First-principles data

* bond cleavage in SiH4* to yield SiH3* and H* on Ir(111) with an acetylacetonate adlayer of 1.9 ligands nm⁻², 1.61 nm² cell, acac: acetylacetonate: harmonic transition-state theory on r²SCAN+rVV10//rev-vdW-DF2 (remark: the same calculation in rev-vdW-DF2 missed its lab check on clean surfaces' barriers; the path may rise further; any barrier to entering the layer is left out; only an estimate, as no saddle converged) log10(reaction probability per collision from the gas) at 300 °C, site blocking by the layer ignored -2.2
* N at the Σ5 (210)[001] symmetric tilt boundary in body-centred cubic W, interstitial, 1.11 solute atoms/nm²: LAK + Landauer transport (remark: the same calculation in r2SCAN missed its lab check on pure metals' clean boundaries; the functionals differ widely on the added resistance; may not be converged) excess specific resistance relative to the clean boundary 0.070 fΩ m², resistance-area product 1.66 fΩ m², mean electron reflectance 55.3 %, Landauer–Büttiker conductance per unit area 0.3337 ×10¹⁵ S/m²
* non-polar orthorhombic (Pbcn) HfO2 with Mg on 3.12% of the cation sites, compensating vacancies on 1.56% of the O sites and uncompensated vacancies on 1.56% of the O sites, stress-free, Hf31MgO62 SQS supercell, one configuration: r²SCAN+rVV10 (remark: not checked against measurements) energy difference from the polar Pca2_1 phase, E − E(Pca2_1) 87.7 meV per formula unit
* AlN (0001) face with adsorbed fluorine (F/top-layer Al atomic ratio = 0.75), O atom (bonded to C) of intact adsorbed CO, θ = 1.00 nm⁻²: r²SCAN on r²SCAN+rVV10 geometries (remark: the slab has an unscreened polarization field; a bond of the surface opens) atoms-in-molecules (AIM) charge on O in the ground state -1.02 e
* amorphous phase of In-Ga-Zn-O with 4:2:3 cation stoichiometry, O atom (bonded to 1 In, 1 Ga and 1 Zn; 2.96 Å from the defect) at an O vacancy (charge +2; the missing O was bonded to 2 In, 1 Ga and 1 Zn; nearest metals In at 2.1 Å, Zn at 2.3 Å, Ga at 2.5 Å, In at 2.7 Å and In at 3.4 Å): r²SCAN (remark: not checked against measurements; a learned potential made the glass; without the cell's charged background, about 0.2 eV higher per unit of positive charge; with the core hole its sign may differ) O 1s binding energy shift in the initial-state approximation, relative to the O mean in the pristine film -0.30 eV, O 1s binding energy shift in the initial-state approximation, relative to the same atom without the defect -0.21 eV
* the gas-phase dissociation MnCp(C2Me2)(CO) → MnCp(C2Me2) + CO, C2Me2: 2-butyne: r²SCAN-D4//ωB97X-D3(BJ) (remark: not checked against measurements; a ground state's spin is unsure) D_0 1.02 eV
* Al2O3 on Al0.25Ga0.75N(0001), N atom (bonded to 1 Al at 1.90 Å and 3 Ga at 1.96 to 1.97 Å; 3.5 Å from the defect's centre; 3.5 Å into the Al0.25Ga0.75N from the interface at the N face (000-1) of Al0.25Ga0.75N) at an N dangling bond (backed by three Ga) with S in place of the N (charge 0; 0.5 Å into the Al0.25Ga0.75N from the interface at the N face (000-1) of Al0.25Ga0.75N) in a stack: r²SCAN ΔSCF on HSE06 geometries (remark: atoms' shifts narrowly missed their lab check; one small model of the interface; the glass has partly ordered) N 1s core-level shift relative to the mean binding energy inside defect-free Al0.25Ga0.75N 0.19 eV
* m-HfO2, F interstitial, charge state -1: r²SCAN minimum principal value of the onsite force-constant tensor Φ_ii of the fluorine atom 4.3 eV/Å², on-site IFC of F (intermediate axis) 11.4 eV/Å², on-site force constant of F along the stiffest direction 16.0 eV/Å²
* anatase (O2Ti), H–Mg complex (H_i–Mg_Ti), charge 0, spin 1/2, about Cs symmetry, nucleus: O with 3 Ti at 1.93 to 1.99 Å, 2.71 Å from the atom with the most spin, mean of 2 alike: DD-PBE0 on HSE06 geometries (remark: this charge is never the stable one) a_iso(¹⁷O) -8.65 MHz, ¹⁷O dipolar hyperfine coupling T (A∥ = a_iso + 2T) -7.23 MHz, ¹⁷O quadrupolar coupling constant C_Q -1.13 MHz, site spin magnetisation (Voronoi-cell integration) 0.042 electrons
* rhombohedral LiNbO3 (space group R3c), Se substituting for O, under the most favourable growth conditions for the dopant, Δμ_Se = -0.1 eV and Δμ_O = -3.02 eV relative to the elemental phases: r²SCAN with HSE06 band edges (remark: not checked against measurements) energy of formation for net charge +4 with the electron chemical potential at the VBM -7.81 eV, energy of formation for net charge +3 with the electron chemical potential at the VBM -4.92 eV, energy of formation for net charge +2 with the electron chemical potential at the VBM -3.09 eV, energy of formation for net charge +1 with the electron chemical potential at the VBM -0.04 eV, energy of formation for net charge 0 with the electron chemical potential at the VBM 2.62 eV, defect formation energy at mid-gap 1.94 eV
* w-ZnS:Ca with Ca at 41.7% of cation sites, zero pressure, one Zn28Ca20S48 SQS, single-domain state: LDA (remark: not checked against measurements; uncertain, as one strain is very soft) 33 component of the piezoelectric strain tensor d 57.7 pm/V, 31 component of the piezoelectric strain tensor d -25.9 pm/V, 15 component of the piezoelectric strain tensor d -6.3 pm/V
* gaseous Mg(EtCp)F, name: (ethylcyclopentadienyl)fluoromagnesium: ωB97X-D3(BJ) smallest magnesium–carbon internuclear separation (central atom to ligand) 2.283 Å, maximum Mg–C distance (central atom to ligand) 2.298 Å, R_Mg–F 1.766 Å, EtCp-Mg-F angle 178 degrees